DFT results

BeAg11Mg4 (Amm2) by DFT (r2SCAN) => bulk modulus B 90 GPa